First-principles data

With HSE06@PBE, we obtain for GeSi5N8 (Pm) (sheared by +4.5% between the [010] and [001] axes) a calculated E_g (direct) of 5.777 eV.
With GGA-PBE, we obtain for NbTaK2O6 (P4/mmm) a calculated E_g (direct) of 2.034 eV.
Calculations on Hf2PbBaO6 (P4/mmm) (-2.4% equibiaxial strain in (001)) with HSE06@PBE yield a calculated E_g (direct) of 4.762 eV.
With HSE06@PBE, we obtain for Al2PBr (R3m) (on the lattice of Ga2PBr) a calculated E_g (direct) of 1.415 eV.